First-principles data

[DFT (LDA)] Ag7Pt (space group Fm-3m): mean density of states in a window of roughly ±0.2 eV centred on EF = 0.240 states/eV per atom